Simulation summary

ωB97M-V/C-PCM//B3LYP-D4 gives the aqueous cleavage of the Ge-O bond of GeCl(OH)2-OGeH3 (a cluster model of GeO2) by acid hydrolysis with H3O⁺ (3 further explicit waters, etchant at 1 mol/L, associative path) (remark: this method missed its lab check) a G_rel of the product complex (25 °C, reference: infinitely separated reactants) of 42.9 kJ/mol.